Simulation summary

* Ga5 N3 P2 (R3m, #160), under biaxial strain of +3% in the (0001) plane: SevenNet-l3i5 (machine-learned potential) volume 16 Å³/atom
* In4SbSe3 (I4/mmm): MS-PBEl density of states N(E) averaged over approximately E_F ± 0.2 eV 0.364 states/eV per atom
* NiCu intermetallic (P3m1, #156), under 8 GPa: DFT (LDA) volume 10 Å³/atom
* ordered CdCuP₀.₅As₀.₅ (P6̄m2, #187), at the lattice parameters of Ca₂Cu₂PAs: DFT-PBEsol density of states N(E) averaged over approximately E_F ± 0.2 eV 0.307 states/eV per atom
* TiInF₆ (titanium indium fluoride) (R3̄m, #166): DFT (r2SCAN) density of states N(E) averaged over approximately E_F ± 0.2 eV 0.099 states/eV per atom, spin polarization around the Fermi energy 23.14 %, maximum local spin moment 0.409 μ_B
* TiIr₇ intermetallic (Fm3̄m, #225): HSEsol density of states N(E) averaged over approximately E_F ± 0.2 eV 0.410 states/eV per atom
* Cl6 Ge1 K2 (I4/m, #87): DFT (r2SCAN) a-axis length 6.875 angstrom, c 9.879 angstrom, ρ 2.586 g/cm^3, mean NN distance 2.533 angstrom
* bromoform (CHBr3) (P63), at 8 GPa: DFT (LDA) volume 16 Å³/atom
* BaIrPbO₆ (barium iridium lead oxide) (P312, #149): hybrid DFT (HSE06) (remark: doubtful) theoretical bandgap energy 1.0 eV
* Co3 O8 P2 (P1̄, #2): hybrid DFT (HSE06) (remark: doubtful: the cell isn't fully relaxed) ΔH_f -2.1 eV/atom
* Ge1 Hf1 O8 Si2 (Pm, #6): MACE-MPA-0 (machine-learned potential) volume 10 Å³/atom
* BaAg₂Ge₃ (barium silver germanide) (P6/mmm, #191): RPA@r²SCAN ΔH_f -0.1 eV/atom